DFT results

Formula; Space group; Functional; Mean distance from Sb to its 6 nearest neighbours [Å]; Mean distance from As to its 6 nearest neighbours [Å]
Sn4Sb3AsS2Te8; Cm; rev-vdW-DF2; 3.099; 2.990
Bi6Sn3Sb2As; C2/m; DFT-r2SCAN; 3.164; 3.047